Computed values

1. CdTe in Pbca, (100) surface, 7.8 Å film: r²SCAN+rVV10 electron affinity 4.3 eV; vs experimental value: CdTe (zinc blende, F-43m): electron affinity 4.3 eV
2. Pt3TeS2Se3 in Cm, ultrathin sheet, 3 layers: HSE06+D3(BJ) (remark: doubtful) electron affinity 4.1 eV
3. MgRb2HF3(100) slab in Immm, 10.1 Å film: HSE electron affinity 0.7 eV
4. ZnCd4Te5(100) slab in I-4, 15.2 Å film: DFT-LDA electron affinity 4.5 eV
5. Sb2SSe2 in R-3m, ultrathin sheet, 2 layers: TASK electron affinity 4.3 eV
6. SnSi8C in R3m, (11-20) surface, 3.8 Å film: GGA-PBEsol electron affinity 4.4 eV
7. plutonium trichloride (PuCl3), ultrathin sheet: r²SCAN electron affinity 5.5 eV
8. magnesium sesquicarbide (Mg2C3) in Pnnm, (100) surface plane, 13.2 Å film: PBEsol+D3(BJ) electron affinity 3.6 eV